DFT (r2SCAN) run on ordered ScHf₀.₂₅Zr₀.₇₅IrCo in P4̄3m (remark: doubtful: it includes the strain energy of another functional's geometry) finished: mixing enthalpy with respect to F4̄3m ScHfIrCo and F4̄3m ScZrIrCo = -0.309 meV/atom